Computed values

hydroxylated monoclinic ZrO$_{2}$($\bar{1}$11) surface (4.5 bridging OH/nm²), surface Zr atom (bonded to 6 O, and to N of the adsorbate; 1.2 Å below the adsorbate-free surface's top heavy atom) beside the adsorbed product of the step O-Zr(NEtMe)3* + H2O → O-Zr(NEtMe)2(OH)* + HNEtMe (earlier: Zr(NEtMe)4 binds at O-H and loses NEtMe as HNEtMe), adsorption density 0.75 nm⁻² | r2SCAN on r2SCAN+rVV10 geometries (remark: the product may have lower forms) | initial-state Bader charge of Zr (no core hole): 2.65 e | Bader charge of Zr with the core hole (hole charge included): 2.67 e